Formula  Symmetry  System  Functional  Result  experiment
In4S3  Pnnm  -  PBE  calculated E_g 0.36 eV  -
GaAl2As3(100) slab  Imm2  t_film = 8.1 Å  PBE  average nearest-neighbor distance 2.464 Å; slab thickness d between the centres of the outermost atoms 6.604 Å; shortest interatomic distance d_min 2.449 Å  -
TiN(001) slab  -  t_film = 14.6 Å  LDA  D(E) averaged from about 0.2 eV below to about 0.2 eV above E_F 0.448 states/eV per atom  -
NbWTi2O8  Pm  -  r2SCAN  D(E) averaged from about 0.4 eV below to about 0.4 eV above E_F 0.410 states/eV per atom  -
RbKCl2  P4/mmm  -  HSE06@PBE  calculated E_g 6.16 eV  -
Ga2AlP3(11-20) slab  P3m1  t_film = 7.7 Å  PBE  electron affinity χ 4.23 eV  -
β-Pt2Si  -  -  AM05  E_form -0.70 eV/atom  Pt2Si (I4/mmm): formation enthalpy = -213 kJ/mol (298 K)
ScInO3(10-11) slab  R-3  t_film = 13.2 Å  r2SCAN  IP 6.34 eV  -
Ga4AlSb5  Imm2  (100) surface, 8.7 Å film  r2SCAN  electron affinity χ 3.93 eV  -
SrSnP  -  film, in (001) orientation,, about 9 Å thick, orientation given in the ordered crystal's axes, with indium in place of the outermost tin  HSEsol  calculated direct gap E_g,dir 1.137 eV  -
Th2SbN2  I4/mmm  Bi-on-Sb substitution (Bi_Sb), 1-in-5 doping, with -2% equibiaxial strain parallel to (001)  PBEsol  energy of substitution 0.11 eV  -
YZnAsO  P4/nmm  neutral Y on the Zn site (Y_Zn), 32-site supercell, all Δμ = 0 relative to the elemental phases  PBE  E_form -0.12 eV  -